Calculated properties

1. Cu2HgSnTe4 [No. 121], +1.5% biaxial strain in the (001) plane: HSE06 computed smallest direct gap 0.372 eV, energy relative to the unstrained cell 2.560 meV/atom, mean in-plane stress, positive in tension 0.887 GPa
2. LaPdIn2Si [No. 44]: optB86b-vdW computed band gap 0.0 eV
3. Ca2Pd3Si [R-3m]: SCAN+rVV10 energy of formation -0.9 eV/atom
4. TlGa2Al3As6 [No. 156]: HSE06 computed band gap 0.8 eV
5. ScPdPtSn [No. 216]: PBEsol lowest optical phonon at the zone centre (negative if imaginary) 62.43 cm⁻¹
6. Mo2MnVPt4 [No. 65]: SevenNet-l3i5 (machine-learned potential) bulk modulus 236 GPa
7. MgBe3S2Te2 [No. 160]: HSE06 volume 20 Å³/atom
8. TiAs2O6F2 [P-3m1], on the lattice of HfAs2O6F2: r²SCAN+D3(BJ) (remark: without LO-TO splitting) top optical phonon 966 cm-1
9. Al2AsSb [No. 115], -1.5% uniaxial strain along [110]: DD-PBE0 computed band gap 1.1 eV
10. Ba2Y2AgAuSe2Te4 [No. 38]: vdW-DF3-opt1 hole mass (harmonic mean over directions) 0.280 m_e
11. Pd3AgCu2 [No. 164]: HSE06 bulk modulus 142 GPa
12. KSrHf2O6 [No. 123], on the lattice of KSrNb2O6: PBEsol (remark: doubtful) density of states within about 0.2 eV of the Fermi level 0.675 states/eV per atom
13. Na3BiSe4 [No. 121]: PBEsol energy of formation -0.5 eV/atom
14. AlB4N5 [I-4m2], at 10 GPa: r²SCAN50 computed smallest direct gap 8.180 eV
15. Au2CrO2 [No. 164], +1% biaxial strain in the (0001) plane: PBEsol volume 13 Å³/atom
16. Pb4MgS5 [R-3m], on the lattice of Pb4CdS5: HSE06 mean distance to the nearest neighbour 2.907 Å, mean distance from the Mg site to its 6 nearest neighbours 2.752 Å